Calculated properties

Compound  Space group  Case  Method  Remark  Result
wurtzite GaN  P63mc, No. 186  Mn_Ga-As_N pair, charge +2, spin 1, about C3v symmetry, nucleus: Ga with 4 N at 1.93 to 1.95 Å, 5.82 Å from the atom with the most spin, mean of 6 alike  r²SCAN on HSE06 geometries  -  quadrupole coupling eQVzz/h of ⁶⁹Ga -6.56 MHz; net spin on the atom (in its Voronoi cell) 0.001 electrons
gaseous Se(OH)(OtBu)  -  name: (tert-butoxo)(hydroxo)selenium  binary-encounter-Bethe (BEB) theory on Hartree-Fock orbitals with an ωB97M-V threshold  this method missed its lab check  peak total electron-impact ionization cross section 17.1 Å²
4H-SiC  P63mc, No. 186  Vac_Si-Vac_C pair, most stable geometry for each charge state  r2SCAN  the spin is unsure; not checked against measurements  relaxation volume (charge +1, Fermi level at the valence band top) 0.5 Å³; relaxation volume (charge +1, Fermi level at the conduction band bottom) 0.9 Å³; slope of the formation energy with tensile biaxial strain in the (001) plane (charge +1, Fermi level at the valence band top) 37 meV/%; slope of the formation energy with tensile strain under uniaxial stress along [100] (charge +1, Fermi level at the valence band top, minimum over orientations) -6 meV/%; slope of the formation energy with tensile strain under uniaxial stress along [100] (charge +1, Fermi level at the valence band top, maximum over orientations) 25 meV/%
amorphous Ga-Zn mixed oxide with a molar Ga-to-Zn ratio of 1:5  -  O atom (neighbours Zn at 1.94 Å (which has 3 O), Zn at 1.95 Å (4 O), Zn at 1.98 Å (4 O), Zn at 2.02 Å (4 O); 2.9 Å from the defect) at an O vacancy holding one H (charge 0; as H on metal; the missing O was bonded to 1 Ga and 2 Zn; nearest metals Ga at 1.6 Å, Zn at 1.9 Å, Zn at 1.9 Å, Zn at 2.9 Å and Ga at 3.2 Å)  HSE06 on r²SCAN geometries  a learned potential made the glass; it may ionize in a larger cell; this form is never the stable one in HSE06  net s spin on the atom (in its PAW sphere) 0.007 electrons; net p spin on the atom (in its PAW sphere) 0.053 electrons
Ru(0001)-(2×2)-O (hcp hollow, 1/4 ML)  -  band of the rock of CH3 bonded to three Ru (the higher in wavenumber of 2 such; one mode per cell) at the reacting site after the step AlMe3 → AlMe2* + Me*, cell area 1.0 nm²  r²SCAN+rVV10  such values missed their lab check in r2SCAN+rVV10; the product may have lower forms  harmonic wavenumber 666 cm-1; harmonic wavenumber with D in place of H 500 cm-1
a Ga dangling bond (backed by three N) with added H near the interface of SiO2 on the polar faces of Al0.25Ga0.75N  -  0.6 Å into the Al0.25Ga0.75N from interface 1, the metal face, (0001), of Al0.25Ga0.75N against SiO2  HISS  one site in one model; a lower structure may be missing; not checked against measurements  binding energy (positive if bound) relative to a free H atom (Fermi level at mid-gap of Al0.25Ga0.75N) 2.18 eV; binding energy (positive if bound) relative to a free H atom (Fermi level at the CBM of Al0.25Ga0.75N) 3.10 eV
saddle point for the gas-phase SiF(CH3)3 + HF → SiF2(CH3)2 + CH4 protonolysis reaction  -  reaction path with 2S+1 = 1  ωB97X-D3(BJ)  -  Si-C distance (breaking bond) 2.11 Å; Si-C Mayer bond order (breaking bond) 0.67; H-F distance (breaking bond) 1.23 Å; H-F Mayer bond order (breaking bond) 0.35; Si-F distance (forming bond) 2.00 Å; Si-F Mayer bond order (forming bond) 0.49
hexagonal La2O3 with a bare (0001) surface  -  C atom (bonded to 3 H and C; one of 2 alike) of intact adsorbed acetylacetone (enol), surface concentration Γ = 0.83 nm⁻²  HSE06 ΔSCF on r²SCAN+rVV10 geometries  not checked against measurements; at best metastable, as a reacted form is lower; a little less sure, as it converged slowly  core-level C 1s binding-energy shift (relative to C bonded to 3 H and C in gaseous Hacac, a mean over 2 such atoms) -1.58 eV